{"compound": "C6H5NS3", "space_group": "P21/m", "system": "at 1 GPa", "method": "r2SCAN", "effective mass of electrons [m_e]": 1.59}